At the r2SCAN+rVV10 level, W2SiS6 [P-3m1, trigonal] (temperature: 300) shows a lattice thermal conductivity in r2SCAN with dispersion forces at 300 K in the best direction of 126.8 W/(m K), a mean lattice thermal conductivity with one isotope of each element at 300 K by the Boltzmann equation in r2SCAN of 107.53 W/(m K), a share of the heat-carrying phonons' scattering that is by four-phonon collisions at 300 K by the Boltzmann equation in r2SCAN of 4.9 %, a free path beyond which half of the heat is carried at 300 K by the Boltzmann equation in r2SCAN of 280.2 nm, a lattice thermal conductivity along a at 300 K by the Boltzmann equation in r2SCAN of 126.83 W/(m K) and a lattice thermal conductivity along b at 300 K by the Boltzmann equation in r2SCAN of 126.83 W/(m K).
According to r2SCAN, SrPd2Al2 [P4/nmm] has a ratio of the second-greatest to the greatest of the three principal plasma energies of 1, a share of sunlight that a flat surface absorbs of 26 %, a transmittance of daylight through a film 10 nm thick of 39 %, a plasmonic quality −ε1/ε2 at 633 nm of 1.02, a reflectance at 633 nm of 69 % and a contrast of the reflectance between polarisations at 633 nm of 11 points.
According to r2SCANh, SrCaAuBi [P4/nmm, tetragonal] has a computed band gap of 0.84 eV.
According to r2SCAN, CaAlAsO4 [Ccc2, orthorhombic] has a density of 3.48 g/cm³, an energy above competing phases of 43 meV/atom and a cohesive energy of 5.47 eV/atom.
According to G0W0@r2SCAN, KYSnS4 [P-1] (start: r²SCAN) has a least direct gap by G0W0 from r2SCAN of 3.38 eV and an excess of the least direct gap over the band gap by G0W0 from r2SCAN of 0.18 eV.
At the r2SCAN level, Cs4CdGa12Sb6P4 [Cm, monoclinic] shows a lattice thermal conductivity in its best direction at 300 K by the Boltzmann equation in r2SCAN of 3.61 W/(m K).
At the HSE06 level, GdScWO6 [Pna21, orthorhombic] shows a volume of 12.3 Å³ per atom.
At the r2SCAN level, ordered Ta0.5Nb0.5S2 [R3m, rhombohedral] shows a least plasma energy over polarisations of 0.34 eV, a ratio of the second-greatest to the greatest of the three principal plasma energies of 1, a share of sunlight that a flat surface absorbs of 69 %, a transmittance of daylight through a film 10 nm thick of 71 %, a plasmonic quality −ε1/ε2 at 633 nm of 0.00 and a reflectance at 633 nm of 23 %.
According to r2SCAN, TbAl2Ge2 [P-3m1, trigonal] has a logarithmic mean energy of the phonons that couple in r2SCAN of 14.7 meV and a product of λ and the phonons' mean square energy in r2SCAN of 138 meV².
At the r2SCAN+U level, Ni4TaNb4Sb3O24 [P-1, triclinic] shows a shear modulus of 92 GPa and a Young's modulus of 239 GPa.
At the r2SCAN level, CaNiCuP2 [I-4m2, tetragonal] shows a formation energy of -0.80 eV per atom.
According to PBEsol against the same mixture relaxed again, Ti3ON [R-3, rhombohedral] (compare: mixture) has an energy in PBEsol above the mixture of its competing phases of 25 meV per atom.
At the HSE06 level, CdBeGeO4 [Pnma, orthorhombic] shows a computed band gap of 3.77 eV.
At the r2SCAN, from the optical spectrum level, ScTh2O2S3 [I4/mmm, tetragonal] shows a plasma energy of the free electrons of 2.81 eV.
According to HSE06, RhIr2 [C2/m, monoclinic] has a computed band gap of 0.00 eV.
At the HSE06 level, Sc2CO [R-3m, rhombohedral] (remark: or more) shows a least vertical distance from the electrons' band to the next, near its edge, in HSE06 of 3 eV.
According to PBEsol, ScGaSi [Cmcm] has a density of 4.66 g/cm³, an energy above competing phases of 67 meV/atom and a states at Fermi level of 0.51 per eV per atom.
At the r2SCAN+rVV10 level, BeSiSe3 [Cc, monoclinic] shows a volume of 21.4 Å³ per atom.
According to HSE06, Ga3AlN4 [Cm] has a computed band gap of 3.75 eV. In experiments on Al0.25Ga0.75N (alloy, amorphous), the optical gap is 4.1 eV (film, from transmission cutoff near 300 nm, UV-visible transmission).
According to r2SCAN+rVV10, Cd2ZnTe3 [P42/mmc, tetragonal] has a bulk modulus of 35 GPa.
According to HSE06, FeB2O4 [I-4] has a computed band gap of 3.85 eV.
At the r2SCAN level, Zr3Nb13 [Pm-3m, cubic] shows a volume of 18.8 Å³ per atom.
At the r2SCAN level, HfSnO4 [Cmmm, orthorhombic] (temperature: 300, grain: 20) shows a lattice thermal conductivity along c at 300 K by the Boltzmann equation in r2SCAN of 46.55 W/(m K).
According to HSE06, K2ZnSn [Cmcm] has a volume of 36.3 Å³ per atom.
According to HSEsol, Ga3P4H3 [Cmc21, orthorhombic] has a computed least direct gap of 2.39 eV, a computed band gap with spin-orbit coupling of 2.38 eV, a density of 3.35 g/cm³ and an energy above competing phases of 63 meV/atom.
At the linear response in r2SCAN level, Mg6B2N [P-6m2, hexagonal] (spin-orbit: if heavy) shows an electron-phonon coupling λ in r2SCAN, with any correction for spin-orbit coupling of 0.58.
According to r2SCAN+rVV10, the (210) surface of BiRhSe [P213] has a surface energy of 1.11 J/m².
At the r2SCAN+rVV10 level, (C2H6)(CH4)(HCl)2(PCl2F) [P-1, triclinic] shows a formation energy of -0.53 eV per atom.
At the r2SCAN level, Ag3Ge5As6 [I-43m] shows a volume of 22.1 Å³ per atom.
According to r2SCAN+rVV10, TeSeO4 [Pbam, orthorhombic] has a net magnetic moment of 0.00 μB per atom.
According to Boltzmann equation in r2SCAN+rVV10, ordered W0.5Mo0.5Te2 [Pmma, orthorhombic] (temperature: 300) has a mean lattice thermal conductivity at 300 K by the Boltzmann equation in r2SCAN of 16.20 W/(m K), a lattice thermal conductivity in its worst direction at 300 K by the Boltzmann equation in r2SCAN of 2.53 W/(m K), a ratio of the best direction's lattice thermal conductivity to the worst's at 300 K by the Boltzmann equation in r2SCAN of 9.52, a mean width of the phonons, as a share of their frequency, at 300 K by the Boltzmann equation in r2SCAN of 0.34 % and a share of the lattice thermal conductivity that is tunnelling between modes at 300 K by the Boltzmann equation in r2SCAN of 0.25 %.
At the r2SCAN level, Cs15RbSn8Br12Cl36 [Pmm2, orthorhombic] shows a shear modulus of 6 GPa and a Young's modulus of 16 GPa.